Computed values

OH-terminated AlN(0001) with H₂O replacing OH on one in four of the top Al atoms, C atom (in C2H3O2; bonded to 2 O and C) of reacted acetic acid (split into C2H3O2 (on Al) and H (on O)), coverage 1.00 per nm²
functional: r2SCAN+rVV10
remark: the slab has an unscreened polarization field; the surface is metastable, as it has a lower form; other products may be lower
shortest bond length C-O: 1.24 Å
longest bond length C-O: 1.29 Å
bond length C-C: 1.49 Å
height above the adsorbate-free surface's top heavy atom: 1.2 Å

reaction Ru(dmbd)(CO)3* → Ru(CO)3* + dmbd* on Ru(0001) precovered with 10.1 H per nm², 1.59 nm² cell, dmbd: 2,3-dimethylbutadiene
functional: rev-vdW-DF2
remark: this method missed its lab check on clean surfaces' barriers; a ligand is bound by another atom than usual; the search may have missed a lower arrangement of the layer; a lower path may have been missed; only an estimate, as no saddle converged
activation barrier from the adsorbed reactant: 0.95 eV

α-cristobalite SiO₂(101) surface with 4.9 single silanol groups per nm², N atom (in H5N2Si; bonded to 2 H and N; accepting an H bond from O, donating an H bond to O) of the adsorbed product of the step O-SiH3* + N2H4 → O-SiH2(NHNH2)* + H2 (earlier: SiH3(NiPr2) binds at O-H and loses NiPr2 as HNiPr2), coverage 0.61 per nm²
functional: PBEsol ΔSCF on r2SCAN+rVV10 geometries
remark: its lab check passed, but had no case like this; the product may have lower forms
core-level N 1s binding energy (from the vacuum level of the adsorbate-free surface, calibrated to one measured line): 406.29 eV

monoclinic HfO₂ (No. 14), In atom occupying a Hf lattice site adjacent to a Zr atom occupying a Hf lattice site, charge +1, spin 1, about C1 symmetry, nucleus: O with 3 Hf at 2.10 to 2.15 Å and 1 O at 2.32 Å, 5.05 Å from the atom with the most spin
functional: DD-PBE0 on HSE06 geometries
isotropic ¹⁷O hyperfine coupling a: -23.4 MHz
axial ¹⁷O hyperfine coupling b (A∥ = a + 2b): -26.7 MHz
quadrupole coupling eQVzz/h of ¹⁷O: -5.10 MHz
net spin on the atom (in its Voronoi cell): 0.327 electrons

diamond cubic Si, B at a substitutional site adjacent to Te at a substitutional site, charge 0, spin 1/2, about Cs symmetry, nucleus: Si with 4 Si at 2.36 Å, 5.8 Å from the atom with the most spin, mean of 2 alike
functional: hybrid DFT (HSE06)
remark: the cell is far too small for this state; sensitive to the k-mesh
net spin on the atom (in its Voronoi cell): 0.006 electrons
net s spin on the atom (in its PAW sphere): 0.002 electrons
net p spin on the atom (in its PAW sphere): 0.001 electrons

adsorbed Co monomer on Rh(111) stretched biaxially by 1.5%
functional: r2SCAN+rVV10
remark: not checked against measurements; the slab's magnetism may be an artefact
hopping diffusion barrier in the easiest direction: 0.144 eV

TiSi (No. 62), vacancy-mediated Cd diffusion, on Si's site, paired with a vacancy of Si, axes b < c < a
functional: optB86b-vdW on r2SCAN geometries
remark: not checked against measurements
solute-vacancy binding energy (positive if they attract): 0.13 eV

GaAlAs₂:Si (P-4m2, [Si] = 6.8×10²⁰ cm⁻³, 6.25% of Ga sites), ordered alloy, periodic array of neutral dopants, at the undoped r2SCAN lattice, no spin-orbit coupling
functional: TASK on r2SCAN geometries
remark: the same calculation in HSE06 missed its lab check; the sampled k-points may miss some valleys
optical effective mass (undoped host with as many electrons in jellium): 0.337 m_e
unscreened plasma energy (undoped host with as many electrons in jellium): 1.67 eV

bare β-Si3N4(10-10), Cl atom (bonded to Si; one of 3 alike) of intact adsorbed SiCl4, coverage 0.76 per nm²
functional: r2SCAN ΔSCF on r2SCAN+rVV10 geometries
remark: not checked against measurements; at best metastable, as a reacted form is lower
core-level Cl 2p3/2 binding-energy shift (relative to Cl bonded to Si in gaseous SiCl4): 0.04 eV
initial-state part of the Cl 2p3/2 shift (relative to Cl bonded to Si in gaseous SiCl4): 1.08 eV
final-state (screening) part of the Cl 2p3/2 shift (relative to Cl bonded to Si in gaseous SiCl4): -1.04 eV

initially bare W(110), then modified (added F: 21.2 per nm²), recoil ejection of F from the surface, kick along the outward normal to the F atom, which has 1 F-W bond to the surface and is outermost, 0.85 nm² cell at 0 K, one trajectory after a recoil of 6.779 eV
functional: r2SCAN molecular dynamics
force pulling the F back (at 6.86 fs): 4.73 eV/Å
force pulling the F back (at 15.55 fs): 3.19 eV/Å
force pulling the F back (at 27.18 fs): 1.48 eV/Å
force pulling the F back (at 39.39 fs): 0.73 eV/Å
force pulling the F back (at 56.79 fs): 0.33 eV/Å

amorphous GeSe2, reaction Ge-Se + NH3 → Ge-NH2 + H-Se of one molecule with one Ge-Se bond, at one 2.37 Å bond picked for a low transition state, with the attacked Ge bonded to 4 Se, and the leaving Se to 2 Ge at an angle of 101° to the bond, in the product
functional: r2SCAN+rVV10
remark: a learned potential made the glass
distance from the attacked Ge to the leaving Se: 3.92 Å
distance from the attacked Ge to the molecule's N: 1.82 Å
distance from the molecule's N to the transferred H: 4.46 Å
distance from the leaving Se to the transferred H: 1.48 Å

diamond-cubic Ge (No. 227), Au at a substitutional site, at the measured lattice, charge 0, spin 1/2, about Cs symmetry, nucleus: Ge with 4 Ge at 2.43 to 2.46 Å, 4.73 Å from the atom with the most spin, mean of 2 alike
functional: r2SCAN on HSE06 geometries
remark: sensitive to the k-mesh
net spin on the atom (in its Voronoi cell): 0.018 electrons